Calculated properties

crystal; method; remark; rate per path of hopping in the easiest direction (25 °C) [s⁻¹]; rate per path of hopping in the easiest direction (100 °C) [s⁻¹]; rate per path of hopping in the easiest direction (250 °C) [s⁻¹]; rate per path of hopping in the easiest direction (400 °C) [s⁻¹]
single adatom of Ru on Cu(100) with one quarter of its top-layer sites taken by Zn; transition-state theory on PBEsol with r²SCAN+rVV10's prefactor; "not checked against measurements; the added element's arrangement is assumed"; 3e-05; 0.082; 680; 100000
single adsorbed Mo atom on Mo(110) surface-alloyed with Pd to 25% of the top layer; transition-state theory on PBEsol with r²SCAN+rVV10's prefactor; "not checked against measurements; the added element's arrangement is assumed"; 1.9e-08; 0.00023; 9.9; 3700
Pt/Ru(0001) (single adatom, 1 ML H in fcc hollows); transition-state theory on RPBE; "the same calculation in r2SCAN+rVV10 missed its lab check on barriers; the adatom is metastable, as it's lower once it enters or rearranges the surface; the prefactor is assumed, and may be tenfold off; only a scale, as the barrier is under 3 kT"; 4.4e+12; 5.9e+12; 8.9e+12; 1.2e+13